Calculations on Ta₁₀CoCu [C2/m] with DFT-PBEsol yield an energy of mixing from Ta5Cu and Ta5Co in the Cmmm structure of 0.139 meV/atom, a Poisson's ratio (Hill average) of 0.353, a longitudinal speed of sound in a polycrystal of 4.311 km/s, a transverse speed of sound in a polycrystal of 2.053 km/s and an elastic Debye temperature of 269.5 K.